compound & symmetry & case & method & remark & result \\
\hline
SnTiPbO6 (130) & Pca2_1, #29 & - & band alignment in G0W0 (on r2SCAN's bands) & - & G₀W₀ ionisation potential (IP) 8.46 eV; G0W0 electron affinity of the most stable surface 5.94 eV \\
AgKS (001) & P4/nmm, #129 & - & band alignment in G0W0 (on r2SCAN's bands) & - & G₀W₀ ionisation potential (IP) 3.15 eV; electron affinity χ at the G_0W_0 level 1.15 eV \\
Tl3SbTeS2 (110) & Cm, #8 & - & band alignment in G0W0 (on r2SCAN's bands) & - & G₀W₀ ionisation potential (IP) 5.07 eV; G0W0 electron affinity of the most stable surface 3.70 eV \\
Ge5O25As6 (11-20) & R-3, #148 & atoms: as cut & band alignment in G0W0 (on r2SCAN's bands) & - & G₀W₀ ionisation potential (IP) 12.40 eV; electron affinity χ at the G_0W_0 level 6.29 eV \\
zinc-blende AlP & F-43m & (110) surface, atoms: as cut & band alignment in G0W0 (on r2SCAN's bands) & - & G₀W₀ ionisation potential (IP) 6.17 eV \\
AlVP4O14 (1-10) & P-1, #2 & - & band alignment in G0W0 (on r2SCAN's bands) & - & G₀W₀ ionisation potential (IP) 11.13 eV; G0W0 electron affinity of the most stable surface 7.53 eV \\
Ti3Hf2GaBiPbO16 (010) & P-1, #2 & - & band alignment in G0W0 (on r2SCAN's bands) & - & G₀W₀ ionisation potential (IP) 9.07 eV; electron affinity χ at the G_0W_0 level 5.86 eV \\
GaPHF (0001) & P-3m1, #164 & - & band alignment in G0W0 (on r2SCAN's bands) & about 4.8 eV more on a face of like energy & G₀W₀ ionisation potential (IP) 5.73 eV; G0W0 electron affinity of the most stable surface 2.13 eV \\
SbO5As (010) & P2_12_12_1, #19 & - & band alignment in G0W0 (on r2SCAN's bands) & - & G₀W₀ ionisation potential (IP) 11.34 eV; electron affinity χ at the G_0W_0 level 6.30 eV \\
BiMgTaO6 & P42nm & (110) surface & band alignment in G0W0 (on r2SCAN's bands) & - & G₀W₀ ionisation potential (IP) 8.88 eV; G0W0 electron affinity of the most stable surface 5.99 eV \\
Ca3As2S6 (001) & P-1, #2 & against: CdTe & band alignment in G0W0 (on r2SCAN's bands) & - & G₀W₀ ionisation potential (IP) 6.58 eV; electron affinity χ at the G_0W_0 level 3.38 eV; G₀W₀ CBO vs. CdTe at the lowest-energy facet 1.10 eV; Ev(CdTe) − Ev (G0W0, lowest-energy facet) 0.29 eV; limiting band-offset barrier for carriers from CdTe (G₀W₀) 0.29 eV \\
TlHo2As3O12 (001) & I4_1/a, #88 & - & band alignment in G0W0 (on r2SCAN's bands) & 4f levels left out & G₀W₀ ionisation potential (IP) 9.43 eV; G0W0 electron affinity of the most stable surface 5.38 eV \\